DFT results

[r²SCAN on r²SCAN+rVV10 geometries] SiO₂ (amorphous, 4.1 surface OH per nm²), Hf atom (bonded to 4 F, and to 2 O of the surface) of intact adsorbed HfF4, adsorbate coverage of 0.69 per nm² (remark: one small patch, and a learned potential made the glass; the surface is metastable, as it has a lower form): Bader atomic charge q(Hf) in the electronic ground state = 2.75 e, Bader charge on Hf in the core-hole state, including the charge of the hole = 3.01 e, Bader electrons gained by the adsorbate upon core-hole creation (overestimates the charge transfer) = 0.19